reaction Ni(dmap)2(g) + 1/3 Si3H8(g) → NiSi(s) + 2 CH3N(CH3)CH2C(CH3)O(g) + 7/3 H2(g), dmap: 1-dimethylamino-2-propoxide | rev-vdW-DF2 (remark: this method missed its lab check, putting depositions too far uphill) | electronic energy of reaction: -0.24 eV | reaction free energy ΔG(T = 200 °C, pi = 1 bar for each gas): -2.96 eV | reaction free energy ΔG(T = 300 °C, pi = 1 bar for each gas): -3.44 eV | reaction free energy ΔG(T = 400 °C, pi = 1 bar for each gas): -3.93 eV
dimerized Si(100) (2×1) with a monolayer of H, one on each dimer atom, surface Si atom (bonded to Si, and to 2 F and N of the adsorbate; 1.2 Å above the adsorbate-free surface's top heavy atom) beside reacted NF3 (split into FN (on Si) and 2 × F (on Si)), areal coverage of 0.85 per square nanometer | r2SCAN ΔSCF on r2SCAN+rVV10 geometries (remark: other products may be lower) | EB(Si 2p3/2) (adsorbate-free surface E_vac = 0, calibrated to one experimental line): 106.91 eV | ΔBE(Si 2p3/2) vs. the substrate peak: 3.07 eV | Si 2p3/2 initial-state shift vs. the substrate line: 1.60 eV | final-state component of the Si 2p3/2 CLS (referenced to the substrate line): 1.47 eV
near-interface regular Zn–O bond, a-Al2O3 on a-InGa3Zn2O8, 1.6 Å into the amorphous InGa3Zn2O8 from interface 1, total charge 0, reaction: Zn-O + H2 → Zn-H + H-O | HSE06 (remark: one path at one site in one model; not checked against measurements) | forward reaction barrier: 0.47 eV | reverse activation energy: 0.30 eV | ΔE_rxn: 0.17 eV
InGaZnO4 (amorphous), O atom (neighbours Ga at 1.93 Å (which has 5 O), Zn at 1.94 Å (4 O), Zn at 2.13 Å (5 O), In at 2.16 Å (6 O)), pristine structure from quench run 6, 1 eV line broadening, absolute energy scale set by the measured peak of ZnO | LAK with a full core hole on r2SCAN geometries (remark: such values missed their lab check; a learned potential made the glass) | leading-edge position of the O K-edge XAS at σ_abs = 0.25 Mb: 532.15 eV | absorption-weighted mean photon energy ⟨E⟩ at the O K edge from 528 to 548 eV: 538.81 eV | O K-edge XAS peak position (1st of 3 peaks): 534.5 eV | energy position of oxygen K-edge XANES peak 2 of 3: 539.9 eV | hν at O K-edge XAS peak 3 of 3: 543.4 eV
breaking of the Ge-Si bond in a cluster model of SiGe, GeF3-SiH3, on reaction with OH⁻ in the aqueous phase, 1 M etchant, 3 more waters treated explicitly, associative channel | r2SCAN-D4/SMD//B3LYP-D4 (remark: this method missed its lab check; ωB97M-V's barriers for Ge and SiGe are far above those from measured etch rates) | largest free energy barrier at 25 °C measured from the reactants or any preceding minimum: 140.8 kJ/mol | log10(k_Eyring/s⁻¹) per bond at 25 °C with 1 mol/L etchant: -11.9
Si-terminated CaF2-type CoSi2(100) with a single C atom adsorbed per surface supercell, A = 113 Å² per surface cell | LAK + Boltzmann transport (remark: the same calculation in r2SCAN missed its lab check on pure metals; the bare face reconstructs in this cell; includes a change of the whole surface's reconstruction) | surface diffuseness 1 − p (0 = fully specular): 0.563 | surface-scattering contribution to the resistivity–thickness product per surface, thick-film limit: 9.17 μΩ cm nm | defect cross-section for diffuse scattering: -8.8 Å² | Δ(ρt) relative to the clean surface, per defect per nm²: -1.43 μΩ cm nm
clean ZrN(100) surface with an adsorbed Ni_6 cluster, energetically preferred flat adsorption geometry | r2SCAN+rVV10 (remark: the flat form isn't level) | shortest Ni-Ni distance in the cluster: 2.30 Å | shortest interatomic distance to N in the surface: 1.86 Å | qB(cluster): -1.57 e | total Hirshfeld spin moment of the cluster: 2.8 Bohr magnetons | adhesion energy of the cluster to the support, without cluster relaxation energy (positive = attractive): 11.49 eV
perovskite SrTiO3 with 2 Sn for Ti in 8 formula units, one quasi-random cell, stress-free, space group Cc, pseudocubic axes a ≤ b ≤ c | PBEsol (remark: not checked against measurements) | unit-cell dimension a: 3.928 Å | b: 3.932 Å | unit cell parameter c: 3.932 Å | V/f.u.: 60.73 Å³ | mean bridging-anion bond angle between neighbouring octahedra: 166.8 degrees | maximum angular distortion of the unit cell from 90°: 0.3 degrees
wurtzite-type Al0.75Sc0.25N containing Hf at 6.25% of cation sites and charge-balancing cation vacancies at 2.08% of cation sites, (0001) thin film under -3% biaxial strain, one quasirandom Al32Sc12Hf3N48 supercell, monodomain state | PBEsol (remark: not checked against measurements) | stiffness matrix element C11: 308 GPa | stiffness matrix element C12: 170 GPa | stiffness matrix element C13: 132 GPa | stiffness matrix element C33: 245 GPa | stiffness matrix element C44: 78 GPa
β-Si3N4, C interstitial (C(i)), charge +2, Cs symmetry, local vibrational mode: the 2nd highest of 2, in a phonon gap | HSE06 at r2SCAN's lattice (remark: its lab check passed, but had no case like this; the structure may be metastable in r2SCAN; may lie within the host's longitudinal optical band) | wave number within the harmonic approximation: 772 cm^-1
reaction CuI* + SiH3* → Cu* + SiH3I* on Cu(111) | optB88-vdW//rev-vdW-DF2 (remark: this method puts whole depositions too far uphill) | energy of reaction with all species adsorbed separately: 1.05 eV
one N atom on pristine 2D SiO2 (freestanding hexagonal bilayer) | r2SCAN+rVV10 (remark: not checked against measurements) | further energy gain over its best ordinary site (at a site where it displaces an atom of the sheet, at coarser settings): 0.26 eV
Si-O bond-breaking reaction between H2O and Si(OH)3-OH in liquid water, associative mechanism, in pure water, 3 extra water molecules treated explicitly | ωB97M-V/SMD//B3LYP-D4 (remark: this method missed its lab check) | largest free energy barrier at 25 °C measured from the reactants or any preceding minimum: 93.1 kJ/mol | log10 of the Eyring rate constant per bond (s⁻¹) in pure water at 25 °C: -3.5
amorphous InGaZnO_x (In/Ga/Zn molar ratio 4/1/1), Ga atom (neighbours O at 1.88, 1.90, 1.92 and 1.96 Å; H at 1.79 Å; nearest metal In at 3.11 Å; 1.79 Å from the defect) at an O vacancy holding one H (charge +1; as H on metal; the missing O was bonded to 2 In, 1 Ga and 1 Zn; nearest metals Ga at 2.0 Å, Zn at 2.2 Å, In at 2.4 Å, In at 2.6 Å and In at 2.8 Å) | LAK on r2SCAN geometries (remark: such values missed their lab check; a learned potential made the glass; the sign means little, as η is near 1) | C_Q (e²qQ/h) of ⁷¹Ga: -10.4 MHz | ηQ: 0.99
wurtzite ZnO(0001) surface, pre-fluorinated with 5.6 bridging F per nm², onto which 1.8 HF per nm² have been adsorbed, surface area of 1.08 nm² per cell | HSE06//r2SCAN+rVV10 (remark: a rebuilt layer, which a real surface needn't reach; the polar slab has an unscreened field) | valence band edge of the top half of the slab, referenced to the vacuum level: -7.18 eV | CBM of the slab's upper half vs. vacuum: -4.26 eV
adsorbed CH2C on Co(0001) | r2SCAN+rVV10//rev-vdW-DF2 (remark: the same calculation in rev-vdW-DF2 missed its lab check) | reaction energy of formation from gaseous CH4 and gaseous H2: 2.52 eV
gas-phase reaction Ti(OMe)4 + H2O → Ti(OH)(OMe)3 + MeOH | ωB97M(2)//PBE0-D3(BJ) (remark: not checked against measurements; the saddle lies below the separated products; the barrier from the reactants' complex may be much higher) | one-step activation enthalpy at 298 K relative to the separated reactants: 7.9 kJ/mol
4H-SiC (P63mc), B on C's site, in its lowest form at each charge | HSE06 (remark: not checked against measurements) | relaxation volume ΔV_rel of the 0 charge state: 4.8 Å³ | dE_f/dε for biaxial strain in the (001) plane, tension positive, q = 0: -87 meV/% | rate of change of the formation energy with uniaxial-stress tensile strain along [100], q = 0, lowest value over orientations: -74 meV/% | strain derivative of the defect formation energy for uniaxial stress along [100] (tensile strain positive), charge state 0, maximum over defect orientations: 19 meV/%
HfCl4/a-Si2N2O (surface groups per nm²: 1.7 NH2, 3.4 OH, 3.4 NH), adsorbed without dissociation, 0.85/nm² | r2SCAN+rVV10 (remark: one small patch, and a learned potential made the glass; the surface is metastable, as it has a lower form) | shortest adsorbate–surface Hf–N distance: 2.38 Å | shortest O-H···Cl hydrogen bond length, from surface H to acceptor Cl: 2.28 Å | largest change in Hf-Cl bond length on adsorption: 0.134 Å
a Si vacancy near the interface of HfO2 on Si(001), 4.6 Å into the Si from interface 1, the upper (001) face of Si against HfO2, at a site bonded to 4 Si | HSE06 (remark: one site in one model; the defect moves or rebonds away from this site) | net spin moment, q = 0: 0.00 Bohr magnetons | d_min(Si–Si) across the vacancy, q = 0: 2.34 Å
polar Pca2₁ phase of ZrO2 with 3.12 cat.% La and 3.12 cat.% Nb, fully relaxed, single Zr30LaNbO64 SQS | HSE06 on r2SCAN+rVV10 geometries (remark: not checked against measurements) | calculated bandgap (counting any defect levels): 4.64 eV
gaseous Al(NMe2), name: (dimethylamido)aluminium | ωB97M-V without VV10//ωB97X-D3(BJ) (remark: not checked against measurements) | mean static electronic polarizability ⟨α⟩: 11.5 Å³
gaseous VCl3(OEt)⁺, cation of: trichloro(ethoxo)vanadium | ωB97M-V//ωB97X-D3(BJ) | ground-state multiplicity: 1
β-PtO2 (#58) | RPBE//rev-vdW-DF2 (remark: not checked against measurements) | E_f: -0.29 eV per atom [measured: PtO2 (phase not stated): formation enthalpy -0.4605 eV/atom]